Calculated properties

Calculations on Mg on Ga's site near the interface of amorphous SiO<sub>2</sub> on amorphous InGaZnO<sub>4</sub> (model 2) (distance from interface 1 into the amorphous InGaZnO<sub>4</sub>: 3.9 Å) with TASK (remark: one site in one model; the same calculation in HSE06 missed its lab check) yield a thermodynamic transition level ε(+1/-1) relative to the valence band maximum of amorphous InGaZnO<sub>4</sub> of 0.35 eV.

Calculations on V_O + N near the interface of a-Al<sub>2</sub>O<sub>3</sub> on a-InGaZnO<sub>4</sub> (distance from interface 1 into the amorphous InGaZnO<sub>4</sub>: 1.5 Å) with r²SCAN (remark: one site in one model; the glass itself may hold the carrier; includes a wider rearrangement of the stack; the same calculation in HSE06 missed its lab check) yield a thermodynamic transition level ε(+1/-1) relative to the valence band maximum of amorphous InGaZnO<sub>4</sub> of 1.04 eV.